Computed values

Calculations on a surface O atom (bonded to 2 Si; 2.8 Å below the surface's top heavy atom; one of 8 alike) of low-cristobalite SiO₂(101) with surface Si–CH₃ species at an areal density of 4.9 nm⁻² with r2SCAN+rVV10 yield a minimum O–Si bond length of 1.61 Å and a maximum bond distance r_max(O–Si) of 1.63 Å.